First-principles data

Task: estimate the r2SCAN+rVV10 result for one HF molecule in amorphous SiO2 (at one cell's lowest site, centred 2.63 Å from the nearest atom of the undisturbed glass, closest contact H to O 1.73 Å, at rest) (remark: a learned potential made the glass).
Answer: harmonic wavenumber of the guest with the glass held still (highest mode) 3660 cm-1, harmonic wavenumber of the guest with the glass held still (2nd highest mode) 710 cm-1, harmonic wavenumber of the guest with the glass held still (3rd highest mode) 540 cm-1, harmonic wavenumber of the guest with the glass held still (4th highest mode) 170 cm-1, harmonic wavenumber of the guest with the glass held still (5th highest mode) 100 cm-1 and harmonic wavenumber of the guest with the glass held still (6th highest mode) 70 cm-1

Task: estimate the r2SCAN+rVV10 result for one Cl2 molecule in hydrogenated amorphous carbon (a-C:H) with 36% H (modelled as C96H54) (at one cell's lowest site, centred 1.5 Å from the nearest atom of the undisturbed glass, closest contact Cl to H 2.18 Å, at rest) (remark: the glass is a bond-switching model; for the intact gas, which may also react with the glass).
Answer: harmonic wavenumber of the guest with the glass held still (highest mode) 500 cm-1, harmonic wavenumber of the guest with the glass held still (2nd highest mode) 240 cm-1, harmonic wavenumber of the guest with the glass held still (3rd highest mode) 200 cm-1, harmonic wavenumber of the guest with the glass held still (4th highest mode) 160 cm-1, harmonic wavenumber of the guest with the glass held still (5th highest mode) 140 cm-1 and harmonic wavenumber of the guest with the glass held still (6th highest mode) 70 cm-1

Task: estimate the r2SCAN+rVV10 result for one CH4 molecule in OSG (SiCOH) with two methyl groups per three Si atoms (modeled as Si27C18O45H54) (at the transition state in the bottleneck of one cell, centered 1.4 Å from the nearest atom of the unperturbed glass, shortest contact H···H 2.01 Å) (remark: the glass is a bond-switching model; what the saddle joins is unconfirmed; the barrier is only a lower bound for its path; one of the path's saddles is unconfirmed, so the barrier may be too low; a lower path may be missing).
Answer: harmonic wavenumber of the guest with the glass held still (13th highest mode) 170 cm-1 and harmonic wavenumber of the guest with the glass held still (14th highest mode) 150 cm-1

Q: What does r2SCAN+rVV10 give for one HCl molecule in a-SiCN:H with 21 at.% H (modeled as Si46N32C26H28) (energetically preferred site in one glass model, centered 2.45 Å from the nearest atom of the unperturbed network, closest approach H–N at 1.73 Å, guest at rest) (remark: the glass is a bond-switching model; bonds of the glass change; for the intact gas, which may also react with the glass; counted from a lower form of the glass)?
A: The harmonic wavenumber of the guest with the glass held still (highest mode) is 1800 cm-1, the harmonic wavenumber of the guest with the glass held still (2nd highest mode) is 810 cm-1, the harmonic wavenumber of the guest with the glass held still (3rd highest mode) is 750 cm-1, the harmonic wavenumber of the guest with the glass held still (4th highest mode) is 150 cm-1, the harmonic wavenumber of the guest with the glass held still (5th highest mode) is 100 cm-1 and the harmonic wavenumber of the guest with the glass held still (6th highest mode) is 40 cm-1.

Q: What does r2SCAN+rVV10 give for one NO molecule in SiOCN glass (H atomic fraction 11%, model stoichiometry Si40O40N18C10H14) (at one cell's bottleneck, in a ring of 8 Si, 1 C, 2 N and 5 O atoms, centred 2.2 Å from the nearest atom of the undisturbed glass, closest contact O to H 2.24 Å, at the transition state) (remark: the glass is a bond-switching model; the search can miss sites where the gas takes an electron or reacts; the top is approximate, as no saddle converged)?
A: The harmonic wavenumber of the guest with the glass held still (highest mode) is 1950 cm-1, the harmonic wavenumber of the guest with the glass held still (2nd highest mode) is 220 cm-1, the harmonic wavenumber of the guest with the glass held still (3rd highest mode) is 190 cm-1, the harmonic wavenumber of the guest with the glass held still (4th highest mode) is 180 cm-1 and the harmonic wavenumber of the guest with the glass held still (5th highest mode) is 150 cm-1.

Task: estimate the r2SCAN+rVV10 result for one NH3 molecule in hydrogenated amorphous silicon nitride (SiN:H) with 20% H (modelled as Si44N62H26) (at one cell's bottleneck, in a ring of 6 Si and 6 N atoms, centred 0.63 Å from the nearest atom of the undisturbed glass, closest contact H to N 1.76 Å, at the transition state) (remark: the glass is a bond-switching model; for the intact gas, which may also react with the glass).
Answer: harmonic wavenumber of the guest with the glass held still (highest mode) 3440 cm-1, harmonic wavenumber of the guest with the glass held still (2nd highest mode) 3370 cm-1, harmonic wavenumber of the guest with the glass held still (3rd highest mode) 3120 cm-1, harmonic wavenumber of the guest with the glass held still (4th highest mode) 1640 cm-1, harmonic wavenumber of the guest with the glass held still (5th highest mode) 1510 cm-1 and harmonic wavenumber of the guest with the glass held still (6th highest mode) 1430 cm-1

Q: What does r2SCAN+rVV10 give for one CO molecule in Si4O5N2 with an amorphous structure (energetically preferred site in one glass model, centered 2.68 Å from the nearest atom of the unperturbed network, closest approach C–O at 2.64 Å, guest at rest) (remark: a learned potential made the glass; for the intact gas, which may also react with the glass)?
A: The harmonic wavenumber of the guest with the glass held still (highest mode) is 2190 cm-1, the harmonic wavenumber of the guest with the glass held still (2nd highest mode) is 210 cm-1, the harmonic wavenumber of the guest with the glass held still (3rd highest mode) is 170 cm-1, the harmonic wavenumber of the guest with the glass held still (4th highest mode) is 170 cm-1, the harmonic wavenumber of the guest with the glass held still (5th highest mode) is 130 cm-1 and the harmonic wavenumber of the guest with the glass held still (6th highest mode) is 70 cm-1.

Task: estimate the r2SCAN+rVV10 result for one Kr atom in amorphous SiO2 with one OH group per six Si atoms (Si36O75H6 model) (energetically preferred site in one glass model, centered 3.53 Å from the nearest atom of the unperturbed network, closest approach Kr–O at 3.55 Å, guest at rest) (remark: the glass is a bond-switching model).
Answer: harmonic wavenumber of the guest with the glass held still (highest mode) 40 cm-1, harmonic wavenumber of the guest with the glass held still (2nd highest mode) 30 cm-1 and harmonic wavenumber of the guest with the glass held still (3rd highest mode) 20 cm-1

Q: What does r2SCAN+rVV10 give for one CH4 molecule in organosilicate glass (SiCOH) with 25% of its bridges as Si-CH2-Si (Si32C16O48H32 model) (most stable site in a single supercell, center 2.9 Å from the nearest unperturbed host atom, shortest guest–host distance d(H–H) = 2.57 Å, static) (remark: the glass is a bond-switching model)?
A: The harmonic wavenumber of the guest with the glass held still (7th highest mode) is 1320 cm-1, the harmonic wavenumber of the guest with the glass held still (8th highest mode) is 1310 cm-1, the harmonic wavenumber of the guest with the glass held still (9th highest mode) is 1310 cm-1 and the harmonic wavenumber of the guest with the glass held still (10th highest mode) is 150 cm-1.

Task: estimate the r2SCAN+rVV10 result for one HF molecule in hydrogen-free silicon oxycarbide glass with 9 atomic percent carbon (simulated as Si42C10O64) (energetically preferred site in one glass model, centered 2.62 Å from the nearest atom of the unperturbed network, closest approach H–O at 1.69 Å, guest at rest) (remark: the glass is a bond-switching model; for the intact gas, which may also react with the glass).
Answer: harmonic wavenumber of the guest with the glass held still (highest mode) 3430 cm-1, harmonic wavenumber of the guest with the glass held still (2nd highest mode) 810 cm-1, harmonic wavenumber of the guest with the glass held still (3rd highest mode) 680 cm-1, harmonic wavenumber of the guest with the glass held still (4th highest mode) 220 cm-1, harmonic wavenumber of the guest with the glass held still (5th highest mode) 170 cm-1 and harmonic wavenumber of the guest with the glass held still (6th highest mode) 110 cm-1

Q: What does r2SCAN+rVV10 give for one CH4 molecule in organosilicate glass (SiCOH) with one methyl group to each Si (modelled as Si22C22O33H66) (at one cell's bottleneck, centred 1.88 Å from the nearest atom of the undisturbed glass, closest contact H to H 2.06 Å, at the transition state) (remark: the glass is a bond-switching model; what the saddle joins is unconfirmed; the top is approximate, as no saddle converged)?
A: The harmonic wavenumber of the guest with the glass held still (highest mode) is 3170 cm-1, the harmonic wavenumber of the guest with the glass held still (2nd highest mode) is 3150 cm-1, the harmonic wavenumber of the guest with the glass held still (3rd highest mode) is 3130 cm-1, the harmonic wavenumber of the guest with the glass held still (4th highest mode) is 3020 cm-1, the harmonic wavenumber of the guest with the glass held still (5th highest mode) is 1550 cm-1 and the harmonic wavenumber of the guest with the glass held still (6th highest mode) is 1540 cm-1.